Calculated properties

Q: What does v2-sregTM give for tau-manganese aluminum (P4/mmm)?
A: The N(E) within ~0.4 eV of E_F is 0.551 states/eV per atom, the spin polarisation in the vicinity of the Fermi level is -37.72 % and the maximum local spin moment is 2.486 μB.
Experiment gives MnAl (τ, P4/mmm) an ordered moment of 1.94 μB (for Mn).

Task: estimate the r2SCAN meta-GGA result for RhCu2Al4 (Cmmm).
Answer: N(E) within ~0.4 eV of E_F 0.221 states/eV per atom

Q: What does DFT (PBEsol) give for Cd at the In position (Cd_In) in Ca3Pt8In (R3m) (1/4 substitution)?
A: The N(E) within ~0.4 eV of E_F is 0.483 states/eV per atom.

Task: estimate the DFT (PBEsol) result for a (001) slab of Pd8InGa2 (Immm) (12.1 Å thick).
Answer: work function φ 4.9 eV

Q: What does HSE06 hybrid DFT give for a two-dimensional (2D) nanosheet of Cu2SnBr6?
A: The theoretical maximum gap around the Fermi energy is 2.864 eV and the theoretical E_gap (HOMO-LUMO) is 1.544 eV.

Q: What does DFT (PBEsol) give for Hf3Zr3NbN8 (R-3m)?
A: The lattice constant a is 6.332 Å and the c-axis length is 15.56 Å.

Q: What does r²SCAN+SOC give for silver aluminum telluride (Pmn2_1) (remark: doubtful: it includes the strain energy of another functional's geometry)?
A: The ΔE_f is -0.3 eV per atom.

Task: estimate the r²SCAN+rVV10 result for a (11-20) slab of LaNiO6I (P312) (10.4 Å thick).
Answer: CBM depth below vacuum 5.4 eV

Task: estimate the DFT (PBEsol) result for the (001) surface of ZnSb2 (P21/c) (12.9 Å film).
Answer: ionisation energy 4.8 eV

Q: What does DFT (PBEsol) give for KEuPdO3 (C2/m)?
A: The min. internuclear distance is 1.961 Å.

Q: What does PET-MAD-S 1.6 (machine-learned potential) give for Zn2SnGeAs4 (I-4)?
A: The ΔE_f is -0.2 eV per atom.

Q: What does DFT-LDA give for a neutral Ge vacancy (V_Ge) (site 4 of 14) in Ge7Si (Pm) (32-atom simulation cell)?
A: The theoretical E_gap (HOMO-LUMO) is 0.000 eV.